Computed values

Q: What does r²SCAN give for interstitial F at the I2 stacking fault on (0001) in Os [P63/mmc] (remark: not checked against measurements)?
A: The ΔE_seg, most favourable site in the fault, negative values favouring segregation is -2.376 eV.

Q: What does PBEsol on r2SCAN geometries give for Si-site V at the (111) ISF in silicon (Si) [#227] (charge +1) (remark: not checked against measurements; the charge may not stay on the guest; the cell has no gap, so the charge may not stay on the guest)?
A: The E_seg at the site nearest the fault plane, negative for binding is 0.048 eV and the E_seg at the most stable site near the fault, negative for binding is 0.022 eV.

Q: What does PBEsol on rescaled r2SCAN geometries (VASP) give for N-site Si at the (111) ISF in aluminum nitride (AlN) [#216] (charge -1) (remark: not checked against measurements; uncertain by about 0.02 eV from the potential step across the fault)?
A: The dopant segregation energy at the site closest to the fault plane, taken from the side of the polar fault with the lower dopant energy, negative values meaning segregation is favored is 0.514 eV and the minimum segregation energy over sites near the planar fault, for the side of the polar fault on which the defect has the lower energy, negative if bound to the fault is 0.098 eV.

Task: estimate the RPBE on r2SCAN geometries result for Os solute atom at an Re lattice site near the I2 SF on (0001) of rhenium (Re) [#194] (remark: not checked against measurements).
Answer: E_seg at the site nearest the fault plane, negative for binding 0.172 eV and E_seg at the most stable site near the fault, negative for binding -0.006 eV